Calculated properties

crystal & system & method & remark & defect level (+1/-1) above the valence band edge of monolayer WS$_2$ [eV] \\
\hline
near-interfacial H_i defect in the a-HfO$_2$/single-layer WS$_2$ heterostructure & 0.4 Å into the monolayer WS2 from interface 1, bonded to 1 O at charge +1, bonded to 1 Hf at charge -1 & HISS & one site in one model; one charge is only metastable; its depth differs with its charge; the same calculation in HSE06 missed its lab check & 2.47 \\